Calculated properties

| compound | symmetry | system | theory | hole mobility from full matrix elements, along the best axis [cm²/(V s)] | hole mobility in the basal plane, where the crystal is tetragonal, trigonal or hexagonal [cm²/(V s)] | hole mobility along c, where the crystal is tetragonal, trigonal or hexagonal [cm²/(V s)] | weighted hole mobility, the mobility times the density-of-states mass to the power 3/2 [cm²/(V s)] | momentum relaxation time of holes [fs] | size of the Seebeck coefficient with 10¹⁸ holes per cm³, by that model [μV/K] |
|---|---|---|---|---|---|---|---|---|---|
| LiGaAl2As2Se2 | P-4m2 | carriers: holes | PBEsol, with HSE06's band energies | 100 | 100 | 37 | 42 | 33 | 400 |